Simulation summary

crystal & symmetry & case & theory & remark & result & experimental value \\
\hline
ZnO & F-43m & neutral Zn vacancy, 32-atom cell & PBE0 & - & calculated maximum gap around the Fermi energy 2.039 eV; calculated energy separation between the highest filled and lowest empty states 0.000 eV; highest spin magnetic moment among all atomic sites 0.341 Bohr magnetons & undoped ZnO (zinc blende, F-43m): band gap 3.27 eV \\
ordered Ga0.4Al0.6Sb & C2 & point defect Sn_{Ga}, on 1 of 6 sublattice sites & mBJ & - & calculated maximum gap around the Fermi energy 1.222 eV; calculated energy separation between the highest filled and lowest empty states 0.000 eV & - \\
SnGe3Si2N8 & Pm & neutral Ge vacancy (site 3 of 3), 28-atom cell & DFT-LDA & - & calculated maximum gap around the Fermi energy 1.544 eV; calculated energy separation between the highest filled and lowest empty states 0.049 eV & - \\
Ta2O5 & Cmmm & Ti substituting for Ta, 1 in 8 & HSE & - & calculated maximum gap around the Fermi energy 3.257 eV; calculated energy separation between the highest filled and lowest empty states 0.000 eV & undoped Ta2O5 (phase not stated): band gap 4.2 eV (300 K) \\
GaAl2Sc3N6 & R3 & - & r2SCAN+D3(BJ) & - & calculated maximum gap around the Fermi energy 3.337 eV; calculated energy separation between the highest filled and lowest empty states 3.337 eV & - \\
ordered WS0.5Se1.5 & P-1 & neutral point defect V_{S}, periodic cell with 24 atoms & PBE0@PBE & - & calculated maximum gap around the Fermi energy 1.714 eV; calculated energy separation between the highest filled and lowest empty states 1.714 eV & - \\
MgZnO2 & P3m1 & neutral O vacancy (next to 4 Mg), 32-atom cell & HSEsol & - & calculated maximum gap around the Fermi energy 1.235 eV; calculated energy separation between the highest filled and lowest empty states 1.235 eV & Mg0.5Zn0.5O (alloy): band gap 4.5 eV (film) \\
CuPt-ordered Ga2PAs & R3m & - & DFT-LDA & - & calculated maximum gap around the Fermi energy 0.579 eV; calculated energy separation between the highest filled and lowest empty states 0.579 eV & GaP0.5As0.5 (alloy, F-43m): band gap 2.05 eV \\
BaSi2 & Pnma & In substituting for Si (site 3 of 3), 1 in 16 & HSE & doubtful: the moment doesn't fit the electron count, so bands are partly filled on this k-mesh & calculated maximum gap around the Fermi energy 0.418 eV; calculated energy separation between the highest filled and lowest empty states 0.000 eV; total magnetic moment per cell 0.501 Bohr magnetons; highest spin magnetic moment among all atomic sites 0.066 Bohr magnetons & undoped BaSi2 (orthorhombic BaSi2 type, Pnma): band gap 1.3 eV (300 K, indirect) \\
GeO2 & I4_1/amd & neutral point defect V_{O}, periodic cell with 30 atoms & HSE06@PBE & - & calculated maximum gap around the Fermi energy 2.282 eV; calculated energy separation between the highest filled and lowest empty states 2.282 eV & undoped GeO2 (rutile, P42/mnm): band gap 4.68 eV \\
Sc2AsPO8 & I-4m2 & neutral point defect As_{Sc} (site 2 of 2), periodic cell with 36 atoms & GGA-PBE & - & calculated maximum gap around the Fermi energy 2.957 eV; calculated energy separation between the highest filled and lowest empty states 2.957 eV & - \\
GeTi2VO8 & Cmm2 & neutral point defect Ge_{Ti} (site 2 of 2), periodic cell with 24 atoms & GGA-PBE & - & calculated maximum gap around the Fermi energy 0.567 eV; calculated energy separation between the highest filled and lowest empty states 0.000 eV & - \\